First-principles data

F substituting for O (3-fold site) in NiZnGeO4 (Cmcm) (4.17% F) was studied in DD-RSH-CAM (remark: not the ground state; doubtful: the moment doesn't fit the electron count, so bands are partly filled on this k-mesh), where its computed largest Eg near the Fermi energy equals 3.906 eV, its computed highest occupied to lowest unoccupied eigenvalue gap equals 0.000 eV, its total spin moment ms of the cell equals 11.75 Bohr magnetons and its highest spin moment of any atom equals 1.860 Bohr magnetons.
The (100) surface of CaRh2Al2 (P4/mbm) (11.1 Å film) was studied in WC (remark: doubtful: it includes the strain energy of another functional's geometry), where its surface energy per unit area equals 2.1 J/m^2.
Pb incorporated on the Bi sublattice (Pb_Bi) in a sheet of Bi₂MgTe₄ (1 in 8) was studied in r2SCAN, where its lattice parameter a equals 4.359 Å, its separation of the outermost nuclei along the surface normal equals 10.95 Å, its ⟨dNN⟩ (dopant site, 6-fold coordination) equals 3.206 Å and its relative variation of the area per atom equals -0.297 %.
Within r2SCAN, the (11-20) surface of MgVN2 (R-3m) (4.3 Å film) is found to have a mean NN distance of 1.953 Å, a slab thickness between the outermost nuclei of 2.979 Å and a minimum distance between any two atoms of 1.866 Å.
In4Al3As4Sb3 (Cm) was studied in r2SCAN, where its lattice parameter a equals 7.495 Å, its b-axis length equals 4.326 Å and its c-axis lattice parameter equals 25.00 Å.
Au substituting for In in CuAu-ordered CuInS2 (P-4m2) (1 in 8) was studied in PBEsol (remark: doubtful), where its total spin moment ms of the cell equals 0.135 Bohr magnetons and its highest spin moment of any atom equals 0.015 Bohr magnetons.
Al₂In₂N₅Sc (#44) was studied in r2SCAN, where its lattice parameter a equals 3.322 Å, its b-axis length equals 17.10 Å and its c-axis lattice parameter equals 4.602 Å.
C₂I₆SiY₆ (#12) was studied in r2SCAN+D3(BJ), where its E_form equals -1.4 eV per atom.
Within r2SCAN, the (001) surface of Pd8Al (I4/mmm) (3.9 Å film) is found to have an electronic density of states near the Fermi level (within about 0.2 eV) of 1.239 states/eV per atom.
A sheet of Hf₂Se₆Sn (#12) (1 layer) was studied in mBEEF (remark: doubtful: it includes the strain energy of another functional's geometry), where its E_form equals -1.0 eV per atom.
Within r2SCAN, C substituting for Ga (site 1 of 3) in Ga7Te10 (R32) (1 in 14) is found to have a lattice parameter a of 14.54 Å, a c-axis lattice parameter of 17.63 Å, a ⟨dNN⟩ (dopant site, 4-fold coordination) of 2.275 Å and a relative change in volume per atom of -2.902 %.
A (100)-oriented surface of FeNi₆ (#139) (4.9 Å film) was studied in PBEsol, where its surface energy per unit area equals 2.8 J/m^2.